Calculated properties

RPA@r²SCAN predicts that FeRhCaAsP [C2] (remark: doubtful: it includes the strain energy of another functional's geometry) has an E_mix (ref. CaRhFeP2 and CaRhFeAs2, both I-4m2) of -2.931 meV per atom.